| crystal | symmetry | case | method | remark | defect formation energy [eV] |
|---|---|---|---|---|---|
| CaPd$_2$Ga$_3$ | P6/mmm | neutral Ca self-interstitial, 36-site supercell, all Δμ = 0 relative to the elemental phases | SevenNet-l3i5 (machine-learned potential) | - | 1.28 |
| Sn$_3$Ge$_7$Si$_2$ | C2 | neutral vacant Sn site (next to 3 Ge and 1 Sn), 36-site supercell, all Δμ = 0 relative to the elemental phases | SevenNet-0 (machine-learned potential) | - | 0.79 |
| ordered CdS$_{0.5}$Se$_{0.5}$ | Cm | neutral vacant Cd site (site 2 of 4), 32-site supercell, all Δμ = 0 relative to the elemental phases | PBEsol | - | 3.71 |
| ScHfZr$_6$ | P-6m2 | neutral Hf-on-Zr antisite (site 2 of 2), 24-site supercell, all Δμ = 0 relative to the elemental phases | LDA | doubtful: it includes the strain energy of another functional's geometry | 0.11 |
| SrCaNiZn | R3m | neutral vacant Zn site, 28-site supercell, all Δμ = 0 relative to the elemental phases | vdW-DF2 | doubtful: it includes the strain energy of another functional's geometry | 1.02 |
| ordered Ta$_{0.5}$Nb$_{0.5}$P | Pc | neutral Nb self-interstitial, 32-site supercell, all Δμ = 0 relative to the elemental phases | vdW-DF3-opt2 | doubtful: it includes the strain energy of another functional's geometry | 6.66 |
| Pt$_2$Pd$_3$ | I4/mmm | neutral vacant Pd site (next to 8 Pd and 4 Pt), 25-site supercell, μ_Pd at the Pd-rich limit | OFR2 | doubtful: it includes the strain energy of another functional's geometry | 1.34 |
| ZrSnS$_4$ | - | neutral vacant Zr site in a sheet, 36-site supercell, all Δμ = 0 relative to the elemental phases | r²SCAN+D3(BJ)-ATM | - | 7.36 |
| Hf$_3$Zr$_3$CN$_5$ | Pmm2 | neutral vacant N site (site 5 of 5), 24-site supercell, all Δμ = 0 relative to the elemental phases | r²SCAN+rVV10 | doubtful: it includes the strain energy of another functional's geometry | 3.82 |
| ordered Mg$_{0.5}$Zn$_{0.5}$O | C222 | neutral vacant Mg site (site 2 of 2), 24-site supercell, all Δμ = 0 relative to the elemental phases | HSE06 | - | 8.71 |
| SnGeS$_2$Se$_2$ | P3m1 | neutral Se-on-Ge antisite, 24-site supercell, all Δμ = 0 relative to the elemental phases | rVV10 | - | 0.81 |
| BaSn$_5$Te$_6$ | C2/m | neutral vacant Te site (site 2 of 2), 36-site supercell, all Δμ = 0 relative to the elemental phases | rev-vdW-DF2 | doubtful: it includes the strain energy of another functional's geometry | 2.09 |
| Pt$_3$AuAs$_8$ | R-3 | neutral vacant As site (next to 1 As and 3 Pt), 24-site supercell, all Δμ = 0 relative to the elemental phases | PET-OMat-S (machine-learned potential) | - | 2.45 |
| Rb$_3$Mn$_2$Br$_7$ | I4/mmm | neutral vacant Br site (site 1 of 3), 24-site supercell, all Δμ = 0 relative to the elemental phases | r2SCAN | not the ground state | 3.60 |
| Y$_6$ScInN$_8$ | P2/m | neutral vacant Y site (site 3 of 4), 32-site supercell, all Δμ = 0 relative to the elemental phases | HSE06 | doubtful: it includes the strain energy of another functional's geometry | 10.92 |
| Sc$_3$InGaN$_5$ | R3m | neutral O interstitial, 40-site supercell, all Δμ = 0 relative to the elemental phases | PBEsol | - | 0.85 |
| Ba4In2O | P21/m | neutral O vacancy, 28-atom cell, from the pure elements | r²SCAN+D3(BJ) | doubtful: it includes the strain energy of another functional's geometry | 5.81 |
| Nb$_4$GeSe$_8$ | P-1 | neutral Ge-on-Nb antisite (site 1 of 2), 26-site supercell, all Δμ = 0 relative to the elemental phases | r2SCAN | doubtful: it includes the strain energy of another functional's geometry | 3.79 |
| Ca$_2$LaFeO$_6$ | R-3 | neutral La-on-Ca antisite, 40-site supercell, all Δμ = 0 relative to the elemental phases | LDA | not the ground state; doubtful: it includes the strain energy of another functional's geometry | -2.52 |
| Sr$_2$Au$_3$ZnGa$_4$ | P-4m2 | neutral Au-on-Zn antisite, 40-site supercell, all Δμ = 0 relative to the elemental phases | r2SCAN | - | -0.54 |
| Hf$_6$Ta$_2$C$_5$N$_3$ | Pm | neutral vacant N site (site 2 of 3), 32-site supercell, all Δμ = 0 relative to the elemental phases | HSE06 | doubtful: it includes the strain energy of another functional's geometry | 2.01 |
| Zr$_4$C$_2$SbAs | P-6m2 | neutral Zr-on-As antisite, 32-site supercell, all Δμ = 0 relative to the elemental phases | PBEsol | - | 4.02 |
| Ti$_3$Nb$_2$Ru$_6$Al | Pmm2 | neutral Al-on-Nb antisite (site 2 of 2), 24-site supercell, all Δμ = 0 relative to the elemental phases | LDA | doubtful: it includes the strain energy of another functional's geometry | -1.30 |
| K$_2$Na$_2$SSe | P4mm | neutral K self-interstitial, 24-site supercell, all Δμ = 0 relative to the elemental phases | r²SCAN+D4 | - | 2.25 |
| Hf$_3$Zr$_2$C$_4$N | R-3m | neutral vacant C site (next to 6 Hf), 30-site supercell, all Δμ = 0 relative to the elemental phases | rev-vdW-DF2 | doubtful: it includes the strain energy of another functional's geometry | 1.54 |
| Ca$_2$Ag$_5$Zn$_2$ | P4/mmm | neutral Zn-on-Ca antisite (12-fold site), 36-site supercell, all Δμ = 0 relative to the elemental phases | N12 | doubtful: it includes the strain energy of another functional's geometry | 0.42 |
| Zr$_2$PbC MAX phase | - | neutral Zr-on-Pb antisite, 32-site supercell, all Δμ = 0 relative to the elemental phases | HSE06 | doubtful: it includes the strain energy of another functional's geometry | 1.61 |
| post-perovskite NaZnF$_3$ | Cmcm | neutral vacant F site (site 2 of 2), 30-site supercell, all Δμ = 0 relative to the elemental phases | SevenNet-l3i5 (machine-learned potential) | - | 4.54 |
| Ta$_4$CuTe$_4$Se$_4$ | I-4m2 | neutral B interstitial, 26-site supercell, all Δμ = 0 relative to the elemental phases | AM05 | doubtful: it includes the strain energy of another functional's geometry | 1.38 |
| TaSn$_3$S$_8$ | P2/m | neutral Cu interstitial, 24-site supercell, all Δμ = 0 relative to the elemental phases | PET-OMat-S (machine-learned potential) | doubtful: it includes the strain energy of another functional's geometry | -0.07 |
| Ti$_2$FeRh$_5$B$_2$ | P4/mbm | neutral Fe-on-Ti antisite, 40-site supercell, all Δμ = 0 relative to the elemental phases | PBEsol | - | 2.16 |
| LaBSiO$_5$ stillwellite | P3$_1$ | neutral He interstitial, 24-site supercell, all Δμ = 0 relative to the elemental phases | SevenNet-l3i5 (machine-learned potential) | - | 0.96 |